compound  symmetry  system  functional  calculated band gap [eV]
Br6CdCrK  P312, No. 149  -  r²SCAN  2.19
Ag2MoTe4  I-42m, No. 121  -  GW (G₀W₀@HSE06)  0.87
Ta2Nb5  I4/mmm  +2% biaxial strain in the (001) plane  r²SCAN  0.00
BiIn2Sb  P21/m, No. 11  -  HSE12s  0.00
ZrSn2S4Se2  C2/m  +3% biaxial strain in the (001) plane  r²SCAN0  1.87
La2Au4Zn2AlGa  C222  -  HSE  0.00
C6H5NO2  P-1  at 0.5 GPa  r²SCAN+rVV10  3.56
AgCu5  P2/m, No. 10  -  optB86b-vdW  0.00
Ag2CaGa3  P6/mmm, No. 191  -  GGA-PBEsol  0.00
AlF6InPb  P312, No. 149  -  HSE  4.09
C24H20Si  P-421c, No. 114  +1% (110) biaxial strain  r²SCAN50  7.55
AlCdCuSe3  Cm, No. 8  using the CuCdAlS3 cell parameters  evGW0@r²SCAN  1.76